HfRuC (space group P-62m) | PET-OMAD-S (machine-learned potential) | elastic stiffness c44: 167.7 GPa | Poisson's ratio (Voigt–Reuss–Hill average): 0.257 | longitudinal sound speed in the polycrystalline material: 5.997 km/s | transverse elastic wave velocity in the polycrystal: 3.430 km/s | θ$_D$^el: 493.2 K
In$_4$AuSb$_2$As$_3$ (space group Imm2, no. 44) | MACE-MPA-0 (machine-learned potential) | bulk modulus B$_0$: 48 GPa
VMoNbS$_6$ (space group Cm, no. 8), biaxial ε$_∥$ = +2%, (001) plane | r2SCAN+D3(BJ) | distance from Nb to its farthest first-shell neighbor: 2.479 angstrom | lattice strain perpendicular to the (001) planes: -0.809 %
In2Al2N3P (space group Pmm2) | GGA-PBEsol | formation energy: -0.44 eV per atom
InAl3N4 (space group R3m) | r²SCAN (remark: doubtful) | lattice contribution to the c-axis thermal conductivity at room temperature: 28.37 W/(m·K)
HfTiSi (space group P4/nmm), +2.4% uniaxial strain along [110] | r²SCAN | lowest q = 0 optical phonon frequency ν$_{opt}$ (minus sign if imaginary): 102.2 cm⁻¹
Sc$_6$IrRu$_3$Tl$_2$ (space group I4mm, no. 107) | r²SCAN | formation energy: -0.68 eV per atom
TeO$_2$ (space group Fdd2, no. 43), biaxial ε$_∥$ = +1%, (001) plane | GGA-PBEsol | E(ε) − E(0): 1.062 meV per atom | average of the two in-plane principal stresses (tension taken as positive): 1.083 GPa
ordered Mg$_{0.5}$Hg$_{0.5}$Se (space group I$\bar{4}$2d, no. 122), uniaxial [001] strain of +1% | PET-OMat-S (machine-learned potential) | volume: 28.8 Å^3/atom
ScIn3Se4Te2 (space group Cm) | r2SCAN+D3(BJ) | average distance from the In site to the atoms in its nearest-neighbour shell: 2.927 angstrom
HfSnO$_4$ (space group Cmmm, no. 65) | DSH | theoretical E$_{gap}$: 5.21 eV
ordered Al$_{0.5}$Ga$_{0.5}$N (space group P4/mmm, no. 123) | r²SCAN | isotropic average of the lattice thermal conductivity tensor at room temperature: 27.41 W/(m·K) | lattice thermal conductivity perpendicular to the c axis at room temperature: 29.15 W/(m·K) | lattice contribution to the c-axis thermal conductivity at room temperature: 23.93 W/(m·K) | orientation-averaged phonon thermal conductivity at room temperature for isotopically pure material: 27.61 W/(m·K)